First-principles data

Calculations on a Ti monomer on Ir(110) with DFT-PBEsol yield a closest Ir separation at the energetically most favourable adsorption site of 2.44 Å, a perpendicular height over the clean surface's highest atom, in the most favorable site of 1.24 Å, a Bader charge at the most stable site of 1.30 e and an abs(m_s) of the adatom from Hirshfeld partitioning, lowest-energy adsorption site of 0.00 μ_B.